hexagonal SnVF₄ (P6₃/mmc)
functional: r2SCAN+U+rVV10
remark: the magnetic order is undecided
total magnetic moment per atom: 0.0 μB/atom

orthorhombic InS
functional: r2SCAN+rVV10
total magnetic moment per atom: 0.0 μB/atom

tetragonal Zn₃InAlN₄ (I4̄m2)
functional: r²SCAN
total magnetic moment per atom: 0.0 μB/atom

trigonal RbK₅Si₆B₁₈ (P3m1)
functional: r²SCAN
total magnetic moment per atom: 0.0 μB/atom